{"formula": "the reaction CH3C(C)CHCC* → CH3C(C)CHC* + C* on Ru(0001)", "xc": "r2SCAN+rVV10//rev-vdW-DF2", "remark": "the same calculation in rev-vdW-DF2 missed its lab check", "activation energy from the adsorbed reactant [eV]": 1.27}
{"formula": "reaction Mo((CH3)3CN)2(N(CH3)2)* → Mo((CH3)3CN)(N(CH3)2)* + (CH3)3CN* on Mo(110)", "xc": "rev-vdW-DF2", "remark": "this method missed its lab check; the saddle has no imaginary mode on a rigid slab", "activation energy from the adsorbed reactant [eV]": 0.40}